Calculated properties

B19 MoRh (+1.5% shear strain between [100] and [001]) was studied in HSE06 (remark: without LO-TO splitting), where its highest zone-center phonon equals 236 cm-1.
NiAuSn<sub>4</sub> [P4/mmm] was studied in SCAN, where its formation energy equals -0.1 eV/atom.
AgSb<sub>3</sub>O<sub>6</sub> [P2/m] was studied in HSE06, where its lowest optical phonon at the zone centre (negative if imaginary) equals -205.3 cm⁻¹.
Within PBEsol, Mn<sub>3</sub>FeNi<sub>2</sub> [P4/mmm] (remark: doubtful: it relaxed to a cell whose proportions differ from the given one's by over 8%; without LO-TO splitting) is found to have a highest zone-center phonon of 291 cm-1.
Within PBEsol, Ga4AlP3Sb2 [R3m] is found to have a volume of 23 Å³/atom.
Within PBEsol, GaAlIn2N4 [Pc, no. 7] (remark: doubtful) is found to have a mean electronic relative permittivity of 6.610 and a long-wavelength refractive index (mean over directions) of 2.571.
Within r2SCAN, CsKAg2O4 [C2] is found to have a highest zone-centre vibration of the computed cell of 594.4 cm⁻¹ and an energy of mixing from CsAgO2 and KAgO2 in the C2/c structure of 21.57 meV/atom.
SrAg<sub>2</sub>SiSe<sub>4</sub> [I-42m] was studied in HSE06, where its calculated smallest direct gap equals 1.772 eV.